Calculated properties

Crystal  Symmetry  Case  Method  Remark  Result
Ti_ad on free-standing ML 2H-WSe2 at 4% tensile biaxial strain  -  -  HSE06  a shallow level, mostly set by the cell's size; depends on the cell's size; the same atoms are lower as another defect; such values missed their lab check  charge-state transition level (+1/0) referenced to the VBM 1.03 eV; charge-state transition level (+1/0) under the CBM 0.46 eV; (+1/0) transition level referenced to vacuum -4.56 eV
ordered AlSb0.5As0.5  P-4m2, tetragonal  interstitial C (C_i), chemically ordered alloy  G0W0 from r2SCAN + r2SCAN+rVV10 relaxation energies  a lower state may be missing; spin-orbit coupling matters here, and is left out; not converged with the cell's size; not checked against measurements  charge-state transition level (+1/0) referenced to the VBM 0.32 eV; charge-state transition level (0/−1) referenced to the VBM 1.17 eV